Computed values

HSE06 predicts that CoIrSi (P4/nmm, #129) has a calculated band-gap energy of 0.00 eV. r2SCAN gives W₃TaS₇Se (P3m1, #156) a calculated band-gap energy of 0.00 eV. HSE06 gives GaSbO₄ (P1, #1) a calculated band-gap energy of 2.13 eV. r2SCANh gives SO₂ (P1, #1) a calculated band-gap energy of 3.71 eV. TPSS gives SnHf₂GeO₈ (Imm2, #44) a calculated band-gap energy of 2.19 eV. HSE06 gives Al₂GaSb₃ (P3m1, #156) a calculated band-gap energy of 1.08 eV. HSE12s gives Zn₄P₂BrCl (I4̄, #82) a calculated band-gap energy of 2.94 eV. HSE06 gives CdAgCuSiSe₂Te₂ (Aem2, #39) a calculated band-gap energy of 1.07 eV. DD-PBE0 predicts that Hf₂La₂O₇ (C2/m, #12) has a calculated band-gap energy of 6.53 eV. In the lab, Hf2La2O7 (Fd-3m) shows a band gap of 5.6 eV (film, photoconductivity). HSE06 gives WCrN₂ (Cm, #8) (biaxially strained by -2.25% in the (001) plane, cell otherwise fixed) a calculated band-gap energy of 0.00 eV. r2SCAN gives HfO2 (P42/nmc) (+4.5% shear strain between [001] and [110]) a calculated band-gap energy of 5.31 eV. Measurements on unstrained HfO2 (amorphous) find a band gap of 5.7 eV (electron energy loss spectroscopy). HSE12s gives ScInN₂ (P3̄m1, #164) (P3̄m1-type order, 25% pairs of dissimilar atoms) a calculated band-gap energy of 1.78 eV. mBEEF gives Ni₂TaZrGe₄ (P4mm, #99) (applied [001]–[100] shear of +3.6%) a calculated band-gap energy of 0.00 eV. SG4 predicts that InLa₂Te (Imma, #74) has a calculated band-gap energy of 0.00 eV. HSE06 gives LuLiSn2 (P4/nmm) (on the lattice of LuZnSn2) a calculated band-gap energy of 0.00 eV. SCAN predicts that Ca3BiO6 (R-3) has a calculated band-gap energy of 0.00 eV. HSE06 predicts that InAg₆Ni₃Sb (Cm, #8) (+1% uniaxial strain parallel to [010]) has a calculated band-gap energy of 0.00 eV. evGW0@r2SCAN predicts that Li₂NaCs₂Br₅ (P1, #1) (-3% uniaxial strain parallel to [100]) has a calculated band-gap energy of 7.16 eV. LDA predicts that CaSb (P63/mmc) (+4.5% biaxial strain in the (0001) plane) has a calculated band-gap energy of 0.00 eV. HSE06 gives Zr₃MoSe₆Te₂ (P3m1, #156) (4.5 GPa) a calculated band-gap energy of 0.00 eV. HSE06+D3(BJ) predicts that LaHBrI (P3m1) (on the lattice of LuHBrI) has a calculated band-gap energy of 3.22 eV. HSE06+D3 gives C₁₀H₁₄MgN₄O₈ (P1̄, #2) (+0.75% equibiaxial strain in (001)) a calculated band-gap energy of 4.82 eV. HSEsol gives Ni4In2SnSb (Pm) a calculated band-gap energy of 0.00 eV. HSE06 gives MgCdTe2 (P-4m2) a calculated band-gap energy of 2.30 eV.